Formula, Symmetry, System, Theory, Theoretical VBM–CBM gap [eV]
LaScAl2O6, Imm2, +3% biaxial strain in the (010) plane, r2SCAN, 4.11
cubic Na2KBiF6, No. 225, -, PBE, 3.42
monoclinic SiCl3, No. 12, -, HSE06@PBE, 6.11
GeSiO4, I-4m2, -, HSE06, 5.29
TaW3GeSi7, Cm, +4.5% uniaxial strain along [010], r2SCAN+SOC, 0.00
rhombohedral IrCo, No. 166, -2.4% biaxial strain parallel to (0001), SCAN, 0.00
orthorhombic Mg2Cd2SeTe3, No. 42, -, HSE06@PBE, 2.17
InGa3B4O12, R32, -, PBE, 2.34